hydroxylated α-cristobalite SiO2(101) (single silanols, 4.9 OH/nm²), band of the Si-O stretch of OH bonded to Si (mixed with the motion of the slab's own bonds; the higher in wavenumber of 2 such; one mode per cell) at the reacting site before the step O-HfCl3* + H2O2 → O-HfCl2(OOH)* + HCl (earlier: HfCl4 binds at O-H and loses Cl as HCl), 1.6 nm² per periodic cell by HSE06-D3(BJ) => d_avg of the bonds involved in the stretching mode 1.610 angstrom
otherwise H-covered Si(110), band of the symmetric C-H stretch of CH3 bonded to Ge (one mode per cell) at the reacting site before the step CH3* + H* → CH4(g) (at two bonded surface atoms (Ge-CH3 and Ge-H)), 1.3 nm² cell by r²SCAN+rVV10 => d_avg of the bonds involved in the stretching mode 1.090 angstrom, Cartesian IFC between the bonded atoms in the bond direction 31.1 eV/Å²